Computed values

* monoclinic KNa$_{2}$ErI$_{6}$ [C2]: r2SCAN, of the electrons alone, at long wavelengths birefringence magnitude 0.014, refractive index (RI) 1.838
* rhombohedral ZnGaPS [R3m]: r2SCANh, of the electrons alone, at long wavelengths birefringence magnitude 0.059, refractive index (RI) 2.628
* tetragonal AgCd$_{2}$AlS$_{4}$ [I$\bar{4}$2m]: r2SCANh, of the electrons alone, at long wavelengths birefringence magnitude 0.035, refractive index (RI) 2.250
* wurtzite-stannite Ag$_{2}$HgSnS$_{4}$: r2SCAN, of the electrons alone, at long wavelengths birefringence magnitude 0.076, refractive index (RI) 2.829